Calculated properties

MgRuZn₂ (P4/mmm) | DFT (r2SCAN) | L*: 69 | color coordinate a*: 3 | CIELAB b*: -2 | C*ab: 4
Sn₂SrZn₂ (I4/mmm) | DFT (r2SCAN) | L*: 79 | color coordinate a*: 4 | CIELAB b*: -1 | C*ab: 4